r²SCAN on HSE06 geometries gives the point defect Au<sub>i</sub> in alpha-quartz SiO<sub>2</sub> (charge +2, spin 1/2, about C2 symmetry, nucleus: O with 2 Si at 1.57 to 1.64 Å, 4.17 Å from the atom with the most spin, mean of 2 alike) an oxygen-17 quadrupole coupling constant (QCC) of -5.04 MHz and a Voronoi spin population of the atom of 0.010 electrons. r²SCAN-D4//ωB97X-D3(BJ) gives the gas-phase dissociative electron attachment e⁻ + GeCl3(NHtBu) → GeCl2(NHtBu)⁻ + Cl (remark: not checked against measurements) a thermochemical threshold at 0 K of 0.79 eV. r²SCAN ΔSCF on HSE06 geometries predicts that an O atom (bonded to 2 Si at 1.57 Å with an angle of 174°; 6.0 Å into the amorphous SiO2 from the interface) in a stack of amorphous SiO<sub>2</sub> with an amorphous HfO<sub>2</sub> overlayer (remark: atoms' shifts narrowly missed their lab check; one small model of the interface; includes this model's interface dipole) has an O 1s chemical shift from the average binding energy in the bulk-like region of the amorphous HfO<sub>2</sub> of 1.67 eV. r²SCAN+rVV10 predicts that RuO4 adsorbed on amorphous Si3N4 with 4.3 NH2 and 4.3 NH per nm² (1.16 nm² cell) (remark: an electron probably moves on adsorption; its electronic state is in doubt; one patch of a glass that a learned potential made; the slab has a lower form) has a change in the cell's dipole moment on adsorption (positive if its positive end points outward) of -0.74 e Å, a ZPE correction to the adsorption energy of 0.08 eV and an entropy of adsorption in the harmonic approximation at 250 °C and 1 bar of -187 J/(mol K). r²SCAN-D4//ωB97X-D3(BJ) predicts that the gas-phase dissociative electron attachment e⁻ + CHBr3 → CBr3 + H⁻ (remark: not checked against measurements) has a thermochemical threshold at 0 K of 3.05 eV. DD-RSH-CAM gives the point defect As<sub>i</sub> in InP (remark: a lower state may be missing; a further charge may be stable; this method missed its lab check) a maximum stable charge state of 3 e. HISS predicts that the point defect O<sub>i</sub> in ZnGaInO<sub>4</sub> (P2/m) (ordered cation arrangement, net magnetization 0 μB (q = +2), 1 μB (q = +1)) (remark: one vibration describes it poorly; the carrier changes its orbital on the way; from an extrapolated curve; such barriers missed their lab check, and real ones can be far lower) has a Marcus barrier height for electron trapping at the defect with charge +2 of 0.04 eV and a Marcus barrier for valence-band hole capture by the +1 charge state of 0.56 eV. transition-state theory on r²SCAN-D4//PBE0-D3(BJ) gives the gas-phase reaction Ge(NEt2)2 → GeH(NEt2) + EtN=CHMe (remark: not checked against measurements) a common logarithm of the unimolecular rate coefficient in the high-pressure limit (s⁻¹), 200 °C of 0.1, a common logarithm of the unimolecular rate coefficient in the high-pressure limit (s⁻¹), 300 °C of 2.5 and a common logarithm of the unimolecular rate coefficient in the high-pressure limit (s⁻¹), 400 °C of 4.2. RPBE//rev-vdW-DF2 predicts that CH<sub>3</sub>CH(CH<sub>3</sub>)CH<sub>2</sub>CH(CH<sub>3</sub>)CH<sub>3</sub>* → CH<sub>3</sub>CH(CH<sub>3</sub>)CH<sub>2</sub>C(CH<sub>3</sub>)CH<sub>3</sub>* + H* on Ru(0001) has an apparent activation barrier, referenced to the gas-phase reactant of 1.84 eV. LAK predicts that AlNaSi (P4/nmm) (crystal structure from r2SCAN) has a (ρ₀λ)_a, constant mean free path of 77.7 ×10⁻¹⁶ Ω m², a ρ₀λ product along c (constant mean free path approximation) of 1150 ×10⁻¹⁶ Ω m² and a ρλ (constant λ, from direction-averaged σ) of 113 ×10⁻¹⁶ Ω m². ωB97M(2)//PBE0-D3(BJ) gives the gas-phase reaction SnMe3(dmp) → SnMe3 + dmp (dmp: 3-dimethylaminopropyl) (remark: not checked against measurements) a BDE at 298 K of 293.7 kJ mol⁻¹. PBEsol gives the band of the wag of NH2 bonded to two Hf (mixed with the twist of NH2 bonded to two Hf; 4 modes per cell) on aminated monoclinic HfO2(001), with 3.8 bridging NH2 and 3.8 bridging OH per nm² (1.1 nm² cell) (remark: not checked against measurements) an infrared band strength per cell for out-of-plane polarisation of 2.5 km/mol.